Simulation summary

NaScAg2Cl6 [R3], +0.75% biaxial strain in the (0001) plane
functional: r²SCAN+D3(BJ)-ATM
mean electronic relative permittivity: 3.412
long-wavelength refractive index (mean over directions): 1.847
birefringence (extraordinary less ordinary index): -0.047

Cs1 K1 P2 Zn2 [P-3m1, #164]
functional: PBEsol
remark: doubtful
mean electronic relative permittivity: 8.504
mean lattice thermal conductivity at 300 K: 3.196 W/(m K)
lattice thermal conductivity across the c axis at 300 K: 4.337 W/(m K)
lattice thermal conductivity along the c axis at 300 K: 0.914 W/(m K)
mean lattice thermal conductivity at 300 K with a single isotope of each element: 3.297 W/(m K)
long-wavelength refractive index (mean over directions): 2.916

C4 Hf1 Si1 Ti2 [P3m1, #156], (0001)-plane biaxial strain: +1.6%
functional: PBEsol
remark: doubtful
mean electronic relative permittivity: 18.21
long-wavelength refractive index (mean over directions): 4.267

Li1 N1 O1 Sn1 [R3m, #160]
functional: PBEsol
remark: doubtful
mean electronic relative permittivity: 5.310
long-wavelength refractive index (mean over directions): 2.304

Au2 Cs3 P2 Rb1 [Pm, #6], (001)-plane biaxial strain: -3%
functional: r2SCAN
remark: doubtful
mean electronic relative permittivity: 6.273
long-wavelength refractive index (mean over directions): 2.505

Br1 H1 I1 Li1 [Pm, #6]
functional: LDA
mean electronic relative permittivity: 3.268
long-wavelength refractive index (mean over directions): 1.808

Ga1 In1 Mg4 N8 Sb2 [Pm, #6]
functional: r²SCAN+D3(BJ)-ATM
mean electronic relative permittivity: 5.318
long-wavelength refractive index (mean over directions): 2.306

Ca3 N3 Ta1 [Cmcm, #63]
functional: PBEsol
remark: doubtful: two programs disagree under PBEsol
mean electronic relative permittivity: 10.43
long-wavelength refractive index (mean over directions): 3.229